First-principles data

- Pb3Sn2ZnTe6 (C2/m): r2SCAN atomic volume 32.3 Å3/atom